Q: What does DFT (r2SCAN) give for O_N in the TiN(111)–m-HfO<sub>2</sub>(001)–TiN(111) capacitor stack (0.8 Å from the electrode's outer plane at interface 1, at a site bonded to 6 Ti, 6.3×10¹³ per cm²) (remark: one site in one model; the defect moves or rebonds away from this site; not checked against measurements)?
A: The ΔE<sub>f</sub> at the gate-electrode Fermi level, O<sub>2</sub> and N<sub>2</sub> molecules as references is -1.26 eV.